{"formula": "KCu3Te2", "sg": "C2/m", "xc": "r²SCAN+rVV10", "ρ_calc [g cm⁻³]": 5.90, "energy above the convex hull of competing phases [meV/atom]": 25, "cohesive energy of the solid [eV atom⁻¹]": 3.44}
{"formula": "trigonal Cs₂HfI₆", "sg": "No. 164", "xc": "r2SCAN meta-GGA", "ρ_calc [g cm⁻³]": 4.87, "energy above the convex hull of competing phases [meV/atom]": 22, "cohesive energy of the solid [eV atom⁻¹]": 3.14}
{"formula": "Li2NiF4", "sg": "Cmmm", "xc": "r²SCAN+U", "ρ_calc [g cm⁻³]": 3.48, "energy above the convex hull of competing phases [meV/atom]": 55, "observed": "Li2NiF4 (inverse spinel, Fd-3m): density = 3.44 g/cm³"}
{"formula": "cubic CdTe", "xc": "vdW-DF3-opt2", "ρ_calc [g cm⁻³]": 5.69, "energy above the convex hull of competing phases [meV/atom]": -232, "observed": "density = 5.86 g/cm³ (cubic)"}
{"formula": "rhombohedral La₄Pt₃", "sg": "No. 167", "case": "no spin", "xc": "r2SCAN meta-GGA", "ρ_calc [g cm⁻³]": 9.70, "cohesive energy of the solid [eV atom⁻¹]": 5.81, "total density of states (TDOS) at E_F [per eV per atom]": 0.82}
{"formula": "rhombohedral K₂SrBe₂F₈", "sg": "No. 166", "xc": "r2SCAN meta-GGA", "ρ_calc [g cm⁻³]": 3.28, "cohesive energy of the solid [eV atom⁻¹]": 5.00}
{"formula": "anti-CdI2-type Ti2O", "sg": "P-3m1", "xc": "r2SCAN meta-GGA", "ρ_calc [g cm⁻³]": 5.09, "energy above the convex hull of competing phases [meV/atom]": 6, "total density of states (TDOS) at E_F [per eV per atom]": 0.32, "observed": "density = 5 g/cm³ (hexagonal, X-ray density)"}
{"formula": "TlSmO2", "sg": "R-3m", "xc": "r²SCAN+rVV10", "ρ_calc [g cm⁻³]": 9.09, "energy above the convex hull of competing phases [meV/atom]": 96}